DFT results

Calculations on a free-standing (100) film of 8 cation layers cut from tetragonal (P42/nmc) Hf0.5Zr0.5O2 (indexed on a 3.6 × 3.6 × 5.2 Å cell, Hf and Zr in alternate planes, with 1 H2O taken up on each face per 37 Å² cell) with r2SCAN+rVV10 (remark: the same calculation in HSE06 missed its lab check; it may have no barrier to the lower form; sensitive to the arrangement of H; only metastable; the k-mesh can miss a band edge) yield an ionisation energy (from the bulk band edge, mean of both faces) of 6.79 eV.
Calculations on a freestanding rutile-type SnO$_2$ (P42/mnm) nanosheet with (101) faces and a thickness of 2 cation layers (pristine surface) with HSE06 on r2SCAN+rVV10 geometries (remark: not checked against measurements; the k-mesh can miss a band edge) yield an ionisation energy (mean of both faces) of 8.45 eV, an electron affinity (mean of both faces) of 5.97 eV and a theoretical band gap (counting any surface states) of 2.48 eV.
Calculations on a free-standing (101) slab of tetragonal (P42/nmc) Hf$_{0.5}$Zr$_{0.5}$O$_2$ with 6 cation layers (indexed on a 3.6 × 3.6 × 5.2 Å cell, Hf and Zr in alternate planes, with 2 H2O taken up on each face, doped with 1 Si for Hf per 45 Å² cell, dopants in the outermost cation layer at the face with the higher vacuum level before doping) with r2SCAN+rVV10 (remark: not checked against measurements; sensitive to the arrangement of H; the k-mesh can miss a band edge) yield an ionisation energy (face with the higher vacuum level before doping) of 6.65 eV, an ionisation energy (face with the lower vacuum level before doping) of 6.56 eV, an electron affinity (face with the higher vacuum level before doping) of 2.20 eV, an electron affinity (face with the lower vacuum level before doping) of 2.12 eV and a theoretical band gap (counting any surface states) of 4.45 eV.
Calculations on a vacuum-separated ZrO$_2$ (001) slab containing 6 cation planes and constructed from the antipolar orthorhombic structure (space group Pbca) (bare surfaces, (hkl) referred to 10.1 × 5.3 × 5.1 Å, 1 La-for-Zr substitution and 1 H interstitial per 53 Å² cell, dopants in the second cation layer) with r2SCAN+rVV10 (remark: not checked against measurements; the k-mesh can miss a band edge) yield an ionisation energy (face near the dopants) of 7.05 eV, an ionisation energy (far face) of 6.99 eV, an electron affinity (face near the dopants) of 3.17 eV, an electron affinity (far face) of 3.11 eV and a theoretical band gap (counting any surface states) of 3.88 eV.
Calculations on a free-standing (110) film of 6 cation layers cut from rutile (P42/mnm) TiO2 (2×1 cell, bare, doped with 2 Y for Ti and 1 O vacancy per 38 Å² cell, dopants in the second cation layer) with one-shot HSE06 on r2SCAN+rVV10 orbitals and geometries (remark: not checked against measurements; the k-mesh can miss a band edge) yield an ionisation energy (face near the dopants) of 8.62 eV and an ionisation energy (far face) of 8.38 eV.
Calculations on anatase TiO$_2$ (101) (bulk I41/amd, free-standing slab, 6 cation layers) (2×1 cell, bare faces, 1 aluminum in place of titanium and 1 fluorine in place of oxygen per 39 Å² cell, dopants in the first cation layer from the surface) with one-shot HSE06 on r2SCAN+rVV10 orbitals and geometries (remark: not checked against measurements; the k-mesh can miss a band edge) yield an ionisation energy (face near the dopants) of 8.47 eV and an ionisation energy (far face) of 8.39 eV.
Calculations on a free-standing (101) slab of tetragonal (P42/nmc) Hf$_{0.5}$Zr$_{0.5}$O$_2$ with 6 cation layers (indexed on a 3.6 × 3.6 × 5.2 Å cell, Hf and Zr in alternate planes, with 2 H2O taken up on each face, doped with 1 La for Hf and 1 interstitial H per 45 Å² cell, dopants in the second cation layer at the face with the higher vacuum level before doping) with one-shot HSE06 on r2SCAN+rVV10 orbitals and geometries (remark: not checked against measurements; sensitive to the arrangement of H; the k-mesh can miss a band edge) yield an ionisation energy (face with the higher vacuum level before doping) of 7.61 eV, an ionisation energy (face with the lower vacuum level before doping) of 7.66 eV, an electron affinity (face with the higher vacuum level before doping) of 1.92 eV, an electron affinity (face with the lower vacuum level before doping) of 1.96 eV and a theoretical band gap (counting any surface states) of 5.70 eV.
With one-shot HSE06 on r2SCAN+rVV10 orbitals and geometries, we obtain for a Pca2_1 HfO$_2$ (001) slab in vacuum (6 cation layers) (c as the polar axis, (1×2) cell, adsorbates: 2 OH⁻ (positive face) and 2 H⁺ (negative face), defects per 52 Å² cell: 1 Ca_Hf and 1 V_O, dopant site: outermost cation layer at the negative polar face) (remark: not checked against measurements; sensitive to the arrangement of H; the k-mesh can miss a band edge) an ionisation energy (polarization's negative face) of 7.36 eV, an electron affinity (polarization's positive face) of 1.99 eV and an electron affinity (polarization's negative face) of 1.87 eV.
With r2SCAN+rVV10, we obtain for a Pca2_1 ZrO$_2$ (100) slab in vacuum (6 cation layers) (c-polar, 1×2 surface cell (51 Å²), clean faces, 2 Ga_Zr + 1 V_O, in the middle of the film) (remark: not checked against measurements; the doped film is only metastable; the k-mesh can miss a band edge) an ionisation energy (face with the higher vacuum level) of 7.59 eV, an ionisation energy (face with the lower vacuum level) of 6.92 eV, an electron affinity (face with the higher vacuum level) of 4.32 eV, an electron affinity (face with the lower vacuum level) of 3.65 eV and a theoretical band gap (counting any surface states) of 3.27 eV.
With one-shot HSE06 on r2SCAN+rVV10 orbitals and geometries, we obtain for a Pca2_1 HfO$_2$ (111) slab in vacuum (6 cation layers) (c-axis polarization, per 45 Å² cell: 1 extra OH⁻ on the positive side, 1 extra H⁺ on the negative side) (remark: not checked against measurements; sensitive to the arrangement of H; the k-mesh can miss a band edge) an ionisation energy (polarization's positive face) of 7.29 eV, an ionisation energy (polarization's negative face) of 6.73 eV, an electron affinity (polarization's positive face) of 1.63 eV, an electron affinity (polarization's negative face) of 1.07 eV and a theoretical band gap (counting any surface states) of 5.66 eV.
Calculations on a freestanding rutile-type GeO$_2$ (P42/mnm) nanosheet with (101) faces and a thickness of 6 cation layers (2 adsorbed NH$_3$ per face in a 2×1 cell (46 Å²)) with one-shot HSE06 on r2SCAN+rVV10 orbitals and geometries (remark: not checked against measurements; sensitive to the arrangement of H; the k-mesh can miss a band edge) yield an ionisation energy (mean of both faces) of 6.72 eV, an electron affinity (mean of both faces) of 3.04 eV and a theoretical band gap (counting any surface states) of 3.69 eV.
Calculations on a free-standing (101) film of 6 cation layers cut from tetragonal (P42/nmc) ZrO2 (indexed on a 3.6 × 3.6 × 5.2 Å cell, with 2 H2O taken up on each face, doped with 2 N for O and 1 O vacancy per 45 Å² cell, dopants in the outermost cation layer) with one-shot HSE06 on r2SCAN+rVV10 orbitals and geometries (remark: not checked against measurements; sensitive to the arrangement of H; the k-mesh can miss a band edge) yield an ionisation energy (face near the dopants) of 6.18 eV, an ionisation energy (far face) of 6.47 eV, an electron affinity (face near the dopants) of 1.52 eV, an electron affinity (far face) of 1.81 eV and a theoretical band gap (counting any surface states) of 4.66 eV.